Computed values

Within r²SCAN, orthorhombic Mg2Rh2In in Immm is found to have a Bader partial charge averaged over Mg sites of 1.56 e, a Bader partial charge averaged over Rh sites of -1.64 e and a Bader partial charge averaged over In sites of 0.15 e.

Within r²SCAN, orthorhombic Ca3Zn2In9 in Immm is found to have a Bader partial charge averaged over Ca sites of 1.36 e, a Bader partial charge averaged over Zn sites of -0.26 e and a Bader partial charge averaged over In sites of -0.40 e.

orthorhombic Sr2LaPd in Cmcm was studied in r²SCAN, where its Bader partial charge averaged over Sr sites equals 1.07 e, its Bader partial charge averaged over La sites equals 0.02 e and its Bader partial charge averaged over Pd sites equals -2.17 e.

tetragonal SrAu2In2 in I4/mmm was studied in r²SCAN, where its Bader partial charge averaged over Sr sites equals 1.47 e, its Bader partial charge averaged over Au sites equals -1.09 e and its Bader partial charge averaged over In sites equals 0.36 e.

Within r²SCAN, BaYbSi4N7 in P63mc is found to have a Bader partial charge averaged over Ba sites of 1.48 e, a Bader partial charge averaged over Yb sites of 2.07 e, a Bader partial charge averaged over Si sites of 3.13 e and a Bader partial charge averaged over N sites of -2.30 e.

tetragonal Mg3Au4Ga in P4/mmm was studied in r²SCAN, where its Bader partial charge averaged over Mg sites equals 1.63 e, its Bader partial charge averaged over Au sites equals -1.34 e and its Bader partial charge averaged over Ga sites equals 0.48 e.

tetragonal Tl2AgCu2F7 in I4/mmm was studied in r²SCAN+U, where its Bader partial charge averaged over Tl sites equals 0.87 e, its Bader partial charge averaged over Ag sites equals 0.82 e, its Bader partial charge averaged over Cu sites equals 1.44 e and its Bader partial charge averaged over F sites equals -0.78 e.

C10H9N3O2S in P-1 was studied in r²SCAN+rVV10, where its Bader partial charge averaged over C sites equals 0.24 e, its Bader partial charge averaged over H sites equals 0.14 e, its Bader partial charge averaged over O sites equals -1.39 e, its Bader partial charge averaged over N sites equals -1.36 e and its Bader partial charge averaged over S sites equals 3.19 e.

Within r²SCAN, monoclinic MgCuAl3 in P2_1/m is found to have a Bader partial charge averaged over Mg sites of 1.50 e, a Bader partial charge averaged over Cu sites of -2.21 e and a Bader partial charge averaged over Al sites of 0.23 e.

Within r²SCAN, orthorhombic VMo15 in Cmmm is found to have a Bader partial charge averaged over V sites of 0.77 e and a Bader partial charge averaged over Mo sites of -0.05 e.

CuRu2O6 in P42/mnm was studied in r²SCAN+U, where its Bader partial charge averaged over Cu sites equals 1.29 e, its Bader partial charge averaged over Ru sites equals 2.10 e and its Bader partial charge averaged over O sites equals -0.91 e.

La3Bi13Ti12O48 in P1 was studied in r²SCAN, where its Bader partial charge averaged over La sites equals 2.17 e, its Bader partial charge averaged over Bi sites equals 1.99 e, its Bader partial charge averaged over Ti sites equals 2.31 e and its Bader partial charge averaged over O sites equals -1.25 e.